We ran GGA-PBE on a 2D sheet of ordered In₀.₅Ga₀.₅S (isotropic in-plane strain of +1%) (remark: doubtful) and found that its hole effective mass (harmonic mean over directions) is 3.049 m₀.
When Al₃AsSb₂ [P3m1, trigonal] is calculated with GGA-PBEsol, the hole effective mass (harmonic mean over directions) is 0.181 m₀, the Hill-averaged shear modulus GH is 31.10 GPa, the polycrystalline Young's modulus (Hill) is 79.15 GPa, the C11 is 104.0 GPa and the C12 is 36.43 GPa.
We ran r²SCAN on NbLi₇O₆ [R3, rhombohedral] (under biaxial strain of +1% in the (0001) plane) and found that its hole effective mass (harmonic mean over directions) is 1.251 m₀.
We ran GGA-PBE on tetragonal PTO (ε_[001] = -1.5%, uniaxial) (remark: doubtful: it relaxed to a cell whose proportions differ from the given one's by over 8%) and found that its hole effective mass (harmonic mean over directions) is 0.573 m₀, its ΔE vs. the undeformed cell is 0.302 meV/atom and its uniaxial normal stress (compression negative) is -0.447 GPa.
When a 2D sheet of cadmium(II) iodide (CdI₂) (isotropic in-plane strain of +2%) is calculated with LDA, the hole effective mass (harmonic mean over directions) is 0.655 m₀, the ΔE vs. the undeformed cell is 4.461 meV/atom and the average in-plane stress (tensile positive) is 0.737 N/m.
We ran r2SCAN+rVV10 on GeBi₃SbS₇ [P3m1, trigonal] (remark: doubtful) and found that its hole effective mass (harmonic mean over directions) is 0.424 m₀.
When CdHgBr4 [P-4m2] is calculated with PBE+D3(BJ), the hole effective mass (harmonic mean over directions) is 0.758 m₀.
We ran GGA-PBEsol on Ca3Zr2O7 [I4/mmm] and found that its hole effective mass (harmonic mean over directions) is 1.367 m₀.